Calculated properties

A surface Mo atom (bonded to 10 Mo, and to O and 2 N of the adsorbate; level with the adsorbate-free surface's top heavy atom) beside intact adsorbed N2O on pristine molybdenum (110) substrate (surface coverage 0.89 nm⁻²) was studied in r2SCAN+rVV10 (remark: at best metastable, as a reacted form is lower), where its shortest bond length Mo-Mo equals 2.63 Å, its longest bond length Mo-Mo equals 3.42 Å, its bond length Mo-O (to the adsorbate) equals 2.02 Å, its shortest bond length Mo-N (to the adsorbate) equals 2.12 Å and its longest bond length Mo-N (to the adsorbate) equals 2.26 Å.